r2SCAN+rVV10 predicts that SrAg2SiSe3S (P1) has a stiffness coefficient c$_{24}$ of -3.6 GPa, a stiffness coefficient c$_{25}$ of 2.2 GPa, a stiffness coefficient c$_{26}$ of 7.6 GPa, a stiffness coefficient c$_{34}$ of -2.6 GPa, a stiffness coefficient c$_{35}$ of -2.5 GPa and a stiffness coefficient c$_{36}$ of 7.1 GPa.
r2SCAN+rVV10 gives Y3Sb2As (I4/mmm) a stiffness coefficient c$_{11}$ of 125 GPa, a stiffness coefficient c$_{12}$ of 61.7 GPa, a stiffness coefficient c$_{13}$ of 21.1 GPa, a stiffness coefficient c$_{33}$ of 170 GPa, a stiffness coefficient c$_{44}$ of 32.2 GPa and a stiffness coefficient c$_{66}$ of 74.6 GPa.
r2SCAN+rVV10 predicts that monoclinic C$_{7}$H$_{11}$Cl$_{4}$N$_{2}$Sb (C2/c, #15) has a stiffness coefficient c$_{46}$ of 1.0 GPa.
r2SCAN gives orthorhombic Ca-Pt-Pb compound CaPtPb (Pnma, #62) a stiffness coefficient c$_{44}$ of 31.0 GPa, a stiffness coefficient c$_{55}$ of 13.9 GPa and a stiffness coefficient c$_{66}$ of 22.2 GPa.
r2SCAN predicts that rhombohedral TaNb$_{6}$Ge (tantalum niobium germanide) (R$\bar{3}$m, #166) has a stiffness coefficient c$_{11}$ of 248 GPa, a stiffness coefficient c$_{12}$ of 154 GPa, a stiffness coefficient c$_{13}$ of 130 GPa, a stiffness coefficient c$_{33}$ of 292 GPa, a stiffness coefficient c$_{44}$ of 36.8 GPa and a stiffness coefficient c$_{14}$ of -13.7 GPa.
r2SCAN gives Y2Ru5Ga9 (I4/mmm) a stiffness coefficient c$_{11}$ of 244 GPa, a stiffness coefficient c$_{12}$ of 110 GPa, a stiffness coefficient c$_{13}$ of 101 GPa, a stiffness coefficient c$_{33}$ of 254 GPa, a stiffness coefficient c$_{44}$ of 94.9 GPa and a stiffness coefficient c$_{66}$ of 101 GPa.
r2SCAN predicts that cascandite (CaScSi$_{3}$O$_{8}$(OH)) has a stiffness coefficient c$_{24}$ of 3.0 GPa, a stiffness coefficient c$_{25}$ of -7.2 GPa, a stiffness coefficient c$_{26}$ of -12.9 GPa, a stiffness coefficient c$_{34}$ of 9.5 GPa, a stiffness coefficient c$_{35}$ of -0.1 GPa and a stiffness coefficient c$_{36}$ of -8.1 GPa.
r2SCAN gives Ba5Ru2O9(O2) (C2/c) a stiffness coefficient c$_{44}$ of 41.5 GPa, a stiffness coefficient c$_{55}$ of 41.7 GPa, a stiffness coefficient c$_{66}$ of 38.0 GPa, a stiffness coefficient c$_{15}$ of 9.4 GPa, a stiffness coefficient c$_{25}$ of 3.7 GPa and a stiffness coefficient c$_{35}$ of 3.1 GPa.
r2SCAN+rVV10 predicts that orthorhombic ZrSnTe$_{3}$ (zirconium tin telluride) (Pnma, #62) has a stiffness coefficient c$_{11}$ of 32.6 GPa, a stiffness coefficient c$_{12}$ of 16.6 GPa, a stiffness coefficient c$_{13}$ of 15.5 GPa, a stiffness coefficient c$_{22}$ of 67.5 GPa, a stiffness coefficient c$_{23}$ of 11.5 GPa and a stiffness coefficient c$_{33}$ of 32.0 GPa.
r2SCAN gives InGa3Bi (C2/m) a stiffness coefficient c$_{44}$ of 17.8 GPa, a stiffness coefficient c$_{55}$ of 9.5 GPa, a stiffness coefficient c$_{66}$ of 14.5 GPa, a stiffness coefficient c$_{15}$ of 15.1 GPa, a stiffness coefficient c$_{25}$ of 9.7 GPa and a stiffness coefficient c$_{35}$ of 0.6 GPa.
r2SCAN predicts that triclinic Ca-Al compound Ca$_{8}$Al$_{3}$ (P$\bar{1}$, #2) has a stiffness coefficient c$_{24}$ of 0.0 GPa, a stiffness coefficient c$_{25}$ of 1.7 GPa, a stiffness coefficient c$_{26}$ of -0.3 GPa, a stiffness coefficient c$_{34}$ of 0.3 GPa, a stiffness coefficient c$_{35}$ of -0.9 GPa and a stiffness coefficient c$_{36}$ of -0.5 GPa.
r2SCAN+rVV10 gives triclinic C$_{12}$H$_{19}$NOZn (P$\bar{1}$, #2) a stiffness coefficient c$_{45}$ of 2.7 GPa, a stiffness coefficient c$_{46}$ of -0.4 GPa and a stiffness coefficient c$_{56}$ of 0.6 GPa.
r2SCAN predicts that tetragonal Ba$_{2}$Zn$_{4}$Ge$_{3}$Bi (P$\bar{4}$m2, #115) has a stiffness coefficient c$_{11}$ of 84.6 GPa, a stiffness coefficient c$_{12}$ of 47.3 GPa, a stiffness coefficient c$_{13}$ of 35.7 GPa, a stiffness coefficient c$_{33}$ of 99.6 GPa, a stiffness coefficient c$_{44}$ of 34.9 GPa and a stiffness coefficient c$_{66}$ of 33.8 GPa.
r2SCAN+rVV10 gives monoclinic C$_{9}$H$_{4}$MnN$_{2}$O$_{4}$ (P2$_{1}$/c, #14) a stiffness coefficient c$_{11}$ of 60.8 GPa, a stiffness coefficient c$_{12}$ of 37.1 GPa, a stiffness coefficient c$_{13}$ of 47.8 GPa, a stiffness coefficient c$_{22}$ of 41.7 GPa, a stiffness coefficient c$_{23}$ of 27.9 GPa and a stiffness coefficient c$_{33}$ of 58.7 GPa.
r2SCAN predicts that monoclinic Sr-Ni-In compound Sr$_{2}$Ni$_{2}$In$_{3}$ (C2/m, #12) has a stiffness coefficient c$_{46}$ of 0.4 GPa.
r2SCAN predicts that Sc4CoRu2Ga (R-3m) has a stiffness coefficient c$_{11}$ of 185 GPa, a stiffness coefficient c$_{12}$ of 91.0 GPa, a stiffness coefficient c$_{13}$ of 81.1 GPa, a stiffness coefficient c$_{33}$ of 202 GPa, a stiffness coefficient c$_{44}$ of 46.3 GPa and a stiffness coefficient c$_{14}$ of -11.8 GPa.
r2SCAN predicts that monoclinic LiSr$_{2}$ReN$_{4}$ (lithium strontium rhenium nitride) (P2$_{1}$/m, #11) has a stiffness coefficient c$_{44}$ of 46.5 GPa, a stiffness coefficient c$_{55}$ of 44.6 GPa, a stiffness coefficient c$_{66}$ of 28.8 GPa, a stiffness coefficient c$_{15}$ of 6.1 GPa, a stiffness coefficient c$_{25}$ of 2.2 GPa and a stiffness coefficient c$_{35}$ of -1.6 GPa.
r2SCAN gives cubic Ni$_{3}$Sb$_{2}$S$_{2}$ (I2$_{1}$3, #199) a stiffness coefficient c$_{11}$ of 121 GPa, a stiffness coefficient c$_{12}$ of 61.4 GPa and a stiffness coefficient c$_{44}$ of 23.9 GPa.
r2SCAN predicts that orthorhombic YO (yttrium oxide) (Fddd, #70) has a stiffness coefficient c$_{11}$ of 183 GPa, a stiffness coefficient c$_{12}$ of 67.4 GPa, a stiffness coefficient c$_{13}$ of 91.4 GPa, a stiffness coefficient c$_{22}$ of 89.1 GPa, a stiffness coefficient c$_{23}$ of 31.6 GPa and a stiffness coefficient c$_{33}$ of 134 GPa.
r2SCAN predicts that tetragonal Lu-Co-Ga compound Lu$_{2}$CoGa$_{8}$ (P4/mmm, #123) has a stiffness coefficient c$_{11}$ of 176 GPa, a stiffness coefficient c$_{12}$ of 41.6 GPa, a stiffness coefficient c$_{13}$ of 51.0 GPa, a stiffness coefficient c$_{33}$ of 173 GPa, a stiffness coefficient c$_{44}$ of 50.6 GPa and a stiffness coefficient c$_{66}$ of 48.4 GPa.
r2SCAN gives orthorhombic Y-Au-Ga compound Y$_{3}$Au$_{2}$Ga$_{3}$ (Cmcm, #63) a stiffness coefficient c$_{44}$ of 51.1 GPa, a stiffness coefficient c$_{55}$ of 58.3 GPa and a stiffness coefficient c$_{66}$ of 51.7 GPa.
r2SCAN+rVV10 predicts that orthorhombic SrGa$_{2}$Se$_{4}$ (strontium gallium selenide) (Cccm, #66) has a stiffness coefficient c$_{11}$ of 98.7 GPa, a stiffness coefficient c$_{12}$ of 19.7 GPa, a stiffness coefficient c$_{13}$ of 18.5 GPa, a stiffness coefficient c$_{22}$ of 60.1 GPa, a stiffness coefficient c$_{23}$ of 17.5 GPa and a stiffness coefficient c$_{33}$ of 61.7 GPa.
r2SCAN predicts that MoGe2 (Pnma) has a stiffness coefficient c$_{11}$ of 307 GPa, a stiffness coefficient c$_{12}$ of 97.9 GPa, a stiffness coefficient c$_{13}$ of 91.3 GPa, a stiffness coefficient c$_{22}$ of 305 GPa, a stiffness coefficient c$_{23}$ of 96.9 GPa and a stiffness coefficient c$_{33}$ of 373 GPa.
r2SCAN predicts that PdAu2In6 (Immm) has a stiffness coefficient c$_{11}$ of 115 GPa, a stiffness coefficient c$_{12}$ of 63.1 GPa, a stiffness coefficient c$_{13}$ of 56.5 GPa, a stiffness coefficient c$_{22}$ of 107 GPa, a stiffness coefficient c$_{23}$ of 63.3 GPa and a stiffness coefficient c$_{33}$ of 115 GPa.
r2SCAN predicts that tetragonal LaFeGeN (P4/nmm, #129) has a stiffness coefficient c$_{11}$ of 171 GPa, a stiffness coefficient c$_{12}$ of 99.0 GPa, a stiffness coefficient c$_{13}$ of 78.6 GPa, a stiffness coefficient c$_{33}$ of 244 GPa, a stiffness coefficient c$_{44}$ of 72.4 GPa and a stiffness coefficient c$_{66}$ of 70.8 GPa.
r2SCAN gives Mg2TeO5 (C2/c) a stiffness coefficient c$_{46}$ of 7.7 GPa.
r2SCAN predicts that Mg8Au (I4/mmm) has a stiffness coefficient c$_{11}$ of 65.1 GPa, a stiffness coefficient c$_{12}$ of 30.0 GPa, a stiffness coefficient c$_{13}$ of 46.9 GPa, a stiffness coefficient c$_{33}$ of 49.2 GPa, a stiffness coefficient c$_{44}$ of 39.5 GPa and a stiffness coefficient c$_{66}$ of 29.5 GPa.
r2SCAN gives orthorhombic Sr-Ca-Zn-Al compound SrCaZnAl (Amm2, #38) a stiffness coefficient c$_{11}$ of 92.4 GPa, a stiffness coefficient c$_{12}$ of 7.1 GPa, a stiffness coefficient c$_{13}$ of 13.1 GPa, a stiffness coefficient c$_{22}$ of 53.1 GPa, a stiffness coefficient c$_{23}$ of 27.7 GPa and a stiffness coefficient c$_{33}$ of 51.4 GPa.
r2SCAN gives monoclinic Ca$_{3}$Ni$_{2}$Si$_{4}$ (calcium nickel silicide) (C2/m, #12) a stiffness coefficient c$_{46}$ of -8.2 GPa.
r2SCAN gives orthorhombic Y$_{2}$RhSbO$_{7}$ (Imma, #74) a stiffness coefficient c$_{44}$ of 119 GPa, a stiffness coefficient c$_{55}$ of 92.0 GPa and a stiffness coefficient c$_{66}$ of 104 GPa.
r2SCAN+rVV10 gives monoclinic Ba$_{3}$AsP (P2$_{1}$/c, #14) a stiffness coefficient c$_{11}$ of 63.1 GPa, a stiffness coefficient c$_{12}$ of 22.4 GPa, a stiffness coefficient c$_{13}$ of 23.4 GPa, a stiffness coefficient c$_{22}$ of 50.6 GPa, a stiffness coefficient c$_{23}$ of 13.3 GPa and a stiffness coefficient c$_{33}$ of 46.4 GPa.
r2SCAN predicts that NaLi2BP2O8 (P-1) has a stiffness coefficient c$_{24}$ of -1.3 GPa, a stiffness coefficient c$_{25}$ of 4.0 GPa, a stiffness coefficient c$_{26}$ of -5.5 GPa, a stiffness coefficient c$_{34}$ of -16.9 GPa, a stiffness coefficient c$_{35}$ of -31.0 GPa and a stiffness coefficient c$_{36}$ of -8.7 GPa.